Computed values

Q: What does r2SCAN+rVV10//rev-vdW-DF2 give for the surface reaction Mo(OH)_ads → MoO_ads + H_ads on single-crystal Mo(321) (remark: the same calculation in rev-vdW-DF2 missed its lab check)?
A: The activation barrier from the adsorbed reactant is 1.04 eV.

Q: What does optB88-vdW//rev-vdW-DF2 give for the surface reaction C2H5_ads → C2H4_ads + H_ads on single-crystal Ir(111) (remark: the same calculation in rev-vdW-DF2 missed its lab check)?
A: The activation barrier from the adsorbed reactant is 0.52 eV.

Task: estimate the r2SCAN+rVV10//rev-vdW-DF2 result for the surface reaction RhH(PF3)_ads → Rh(PF3)_ads + H_ads on single-crystal Rh(111) (remark: the same calculation in rev-vdW-DF2 missed its lab check; a ligand is bound by another atom than usual; the slab's lower magnetic state isn't used).
Answer: activation barrier from the adsorbed reactant 0.37 eV

Q: What does r2SCAN+rVV10//rev-vdW-DF2 give for the step c-[CH(CH2CH3)CH2CH2CH2CH2](ad) → c-[C(CH2CH3)CH2CH2CH2CH2](ad) + H(ad) on the Si-terminated (011) facet of IrSi (b < a < c) (remark: the same calculation in rev-vdW-DF2 missed its lab check)?
A: The activation barrier from the adsorbed reactant is 1.08 eV and the energy of the transition state relative to the gas-phase reactant is 0.32 eV.

Q: What does RPBE//rev-vdW-DF2 give for decomposition of adsorbed CH2NH2 to adsorbed CH2 and adsorbed NH2 on the Ru(10-11) surface?
A: The activation barrier from the adsorbed reactant is 1.13 eV.

Q: What does r2SCAN+rVV10//rev-vdW-DF2 give for the dissociation of adsorbed AlH(CH3)2 into adsorbed Al(CH3)2 and H on Al/Sc-terminated Al3Sc(111) with 16.4 preadsorbed Al atoms per nm² (1.16 nm² cell) (remark: the same calculation in rev-vdW-DF2 missed its lab check on clean surfaces' barriers; the surface itself rearranges; the layer rearranges into a lower form than its reference; an adsorbed state may be short-lived; the barrier may be too high, as the path starts above the reactants' lowest state; counts from the reactant's rearranged layer)?
A: The activation barrier from the adsorbed reactant is 0.52 eV and the reverse activation barrier from the separately adsorbed products is 0.18 eV.

Q: What does RPBE//rev-vdW-DF2 give for the surface reaction CNH_ads → CN_ads + H_ads on single-crystal W(110)?
A: The activation barrier from the adsorbed reactant is 0.90 eV.

Q: What does RPBE//rev-vdW-DF2 give for the reaction SiF2I* → SiF2* + I* on Si-terminated C49-TiSi2(021) (axes a < c < b) (remark: a pose with a barely broken bond is lower; the surface itself rearranges; an earlier saddle may be higher)?
A: The activation barrier from the adsorbed reactant is 0.41 eV.

Q: What does rev-vdW-DF2 give for CH2N* dissociation to CH2* + N* on Si-terminated PtSi(011) (cell axes ordered b < a < c) (remark: this method missed its lab check; the surface itself rearranges; a much lower path may exist)?
A: The activation barrier from the adsorbed reactant is 2.38 eV.

Q: What does RPBE//rev-vdW-DF2 give for the reaction AlI* → Al* + I* on the Al/Ir-terminated IrAl(110) surface?
A: The activation barrier from the adsorbed reactant is 0.87 eV and the energy of the transition state relative to the gas-phase reactant is -2.13 eV.

Q: What does RPBE//rev-vdW-DF2 give for the reaction iPr-amd* → CH3CH(CH2)NC(CH3)NCH(CH3)CH3* + H* on Co/Si-terminated CoSi(100) (iPr-amd: N,N'-diisopropylacetamidinate)?
A: The activation barrier from the adsorbed reactant is 0.78 eV.

Task: estimate the RPBE//rev-vdW-DF2 result for the reaction SiCl3* → SiCl2* + Cl* on Cu(111).
Answer: activation barrier from the adsorbed reactant 0.37 eV